According to r2SCAN meta-GGA, Al₃MgY₂Zn₄ in P-4m2 has an elastic modulus c11 of 134 GPa, an elastic modulus c12 of 35.9 GPa, an elastic modulus c13 of 58.7 GPa, an elastic modulus c33 of 117 GPa, an elastic modulus c44 of 48.2 GPa and an elastic modulus c66 of 53.1 GPa.
According to r2SCAN meta-GGA, Ge₆Y₄Zn₅ in Cmc2₁ has an elastic modulus c44 of 59.3 GPa, an elastic modulus c55 of 51.4 GPa and an elastic modulus c66 of 72.0 GPa.